Calculated properties

Sc<sub>4</sub>PdPt<sub>2</sub>Ga in #166, +1.5% uniaxial strain along [0001], other dimensions held; HSE06 hybrid DFT; computed electronic band gap 0.00 eV
Sc<sub>3</sub>Ir<sub>2</sub>Cd<sub>3</sub> in #189; r2SCAN meta-GGA; computed electronic band gap 0.00 eV
FrAgCu<sub>2</sub>S<sub>2</sub> in #12, C2/m order with 67% unlike pairs; HSE06 hybrid DFT; computed electronic band gap 2.79 eV
FeWCl<sub>7</sub> in #1; TPSSh; computed electronic band gap 0.40 eV
NiPd2CuSn4 in C2/m, +2.4% uniaxial strain along [001]; HSE06 hybrid DFT; computed electronic band gap 0.00 eV
Sc2GeO2 in I4/mmm; r2SCAN meta-GGA; computed electronic band gap 0.00 eV
SrB<sub>2</sub>O<sub>3</sub>F<sub>2</sub> in #157; rev-vdW-DF2; computed electronic band gap 7.22 eV
PdAu<sub>2</sub> in #12; PBEsol+DMFT; computed electronic band gap 0.00 eV
tetragonal CsSnBr<sub>3</sub>, +3% biaxial strain in the (001) plane; r2SCAN meta-GGA; computed electronic band gap 0.89 eV
C10H10Br6IN2P in C2/m; r2SCAN+D4; computed electronic band gap 0.82 eV
tetragonal zircon BiVO4 in I41/amd, -2.4% biaxial strain in the (001) plane; GGA-PBEsol; computed electronic band gap 2.26 eV
GaBPAs in #25; GW (G₀W₀@HSE06); computed electronic band gap 1.14 eV
Ag2CdSiS3Te in Pc; GGA-PBEsol; computed electronic band gap 1.21 eV
Ti<sub>4</sub>RuNiAl<sub>6</sub> in #44; HSE06 hybrid DFT; computed electronic band gap 0.00 eV
ClF in #14; B3LYP; computed electronic band gap 4.16 eV
PtTi in #12; HSE06 hybrid DFT; computed electronic band gap 0.00 eV
Sn<sub>2</sub>Si<sub>5</sub>C<sub>4</sub>Ge<sub>3</sub> in #160; GFN1-xTB (tight binding); computed electronic band gap 0.00 eV
InS in #58, +1.5% uniaxial strain along [001], other dimensions held; GLLB-SC (remark: doubtful: a control may not isolate what it is meant to, or may not be quite as described); computed electronic band gap 2.98 eV [measured: unstrained InS (β, orthorhombic, Pnnm): band gap = 2.07 eV (indirect)]
Li2RhGa in F-43m, -2.4% biaxial strain in the (001) plane; GW (G₀W₀@PBEsol); computed electronic band gap 0.00 eV
Zr<sub>3</sub>S<sub>4</sub>Te<sub>2</sub> in #156, at 6 GPa; rev-vdW-DF2; computed electronic band gap 0.00 eV
TiO2(B) in C2/m, +4.5% shear strain between [001] and [010]; GGA-PBEsol; computed electronic band gap 2.76 eV [measured: TiO2 (TiO2 (B), C2/m): band gap = 3.0 eV (n-type)]
Pb<sub>3</sub>ZnSSe<sub>3</sub> in #38, at 0.5 GPa; GW (G₀W₀@HSE06); computed electronic band gap 0.99 eV
BaO in #186; DD-RSH-CAM; computed electronic band gap 4.76 eV [measured: BaO (Fm-3m): band gap = 4.2 eV (single crystal)]
C<sub>7</sub>H<sub>9</sub>N in #43; HSE06+D3; computed electronic band gap 5.33 eV
Na2ZnSnS4 in I-42m; HSE06 hybrid DFT; computed electronic band gap 2.58 eV [measured: Na2ZnSnS4 (tetragonal, I-4): band gap = 3.1 eV]
Sn<sub>3</sub>GeTe<sub>4</sub> in #13; HSE06 hybrid DFT; computed electronic band gap 0.44 eV
ZrTi<sub>2</sub>WC<sub>4</sub> in #12; r2SCAN meta-GGA; computed electronic band gap 0.00 eV
SnGeSi<sub>6</sub> in #5, C2 order; HSE06 hybrid DFT; computed electronic band gap 1.05 eV
Ta3TeSeS4, 2D sheet; rSCAN; computed electronic band gap 0.00 eV
LaLu<sub>2</sub>TaO<sub>7</sub> in #63, +1.5% biaxial strain in the (001) plane; r2SCAN0; computed electronic band gap 6.19 eV
Ba<sub>4</sub>Fe in #221; HISS; computed electronic band gap 0.00 eV
MgMn<sub>3</sub>Se<sub>2</sub>Te<sub>2</sub> in #156, on the lattice of MgZn3Se2Te2; r2SCAN meta-GGA; computed electronic band gap 0.56 eV